Calculations on C4HN5 (P21/c) with rVV10 yield a computed direct band gap of 3.784 eV.
Calculations on PtI₂Br (C2/c) (biaxial ε∥ = -1%, (001) plane) with DFT-HSE06 yield a computed direct band gap of 1.058 eV.